initially bare Ir(100), after adsorbing 0.9 Cl per nm² (1.18 nm² cell) was studied in r2SCAN+rVV10 (remark: from a provisional projection), where its mean Cl-Ir ICOHP for added Cl bonded to 2 Ir equals -2.56 eV and its average Cl–Ir ICOBI of added Cl atoms coordinated to 2 Ir equals 0.36. Fe_i migration in rhombohedral perovskite lanthanum aluminium oxide (path: the lowest for long-range travel along one line, charge +3) was studied in DFT-PBEsol (remark: rough, as the host's stress is far from linear; a rival form or path lies close; the supercell may bias an open shell's anisotropy; not checked against measurements), where its lowest principal value of the migration dipole tensor, P_saddle − ⟨P_ground⟩ with the ground state averaged over its orientations (positive when it dilates the lattice) equals -5.9 eV, its middle eigenvalue of ΔP = P_saddle − ⟨P_ground state⟩, with ⟨ ⟩ the average over orientations (positive for lattice expansion) equals -3.0 eV and its largest principal value of the saddle-point elastic dipole tensor relative to the orientationally averaged ground-state dipole tensor (positive for lattice expansion) equals 24.8 eV. the gas-phase formation of W(CH3)F5 and In(CH3)2F from WF6 and In(CH3)3 via ligand exchange was studied in PBE0-D3(BJ)//ωB97X-D3(BJ) (remark: not checked against measurements), where its ΔH_rxn at 298 K equals 52.4 kJ/mol. the transition state for P penetration into the Si-terminated NbSi2(10-12) surface (between the most favorable site in the first 2.15 Å below the surface and the most favorable one 2.15–4.3 Å down, 1.0 P atoms/nm²) was studied in rev-vdW-DF2 (remark: the saddle leads to a state with a displaced host atom), where its maximal displacement magnitude among host atoms equals 2.96 angstrom and its energy penalty for host lattice deformation equals 4.37 eV.